Simulation summary

* short-circuited CoSi$_{2}$(111)/Al$_{0.86}$B$_{0.14}$N(0001)/CoSi$_{2}$(111) capacitor with a wurtzite film and Si-terminated electrodes, 8 cation planes thick, ordered alloy with zigzag chains of the rarer cation, fluorite-type CoSi2 strained to fit the film, abrupt single-domain model, at the interface that the polarization points away from: r2SCAN+rVV10 (remark: not checked against measurements; the electrode is strained by up to 7.1%; an electrode reconstructed) number of contacts from film N to electrode Si, normalized by interface area 9.0 per nm², minimum N(film)–Si(electrode) interatomic distance d$_{min}$ 1.83 Å, average N(film)–Si(electrode) bond length 1.85 Å, number of contacts from film N to electrode Co, normalized by interface area 3.6 per nm², minimum N(film)–Co(electrode) interatomic distance d$_{min}$ 2.15 Å, average N(film)–Co(electrode) bond length 2.23 Å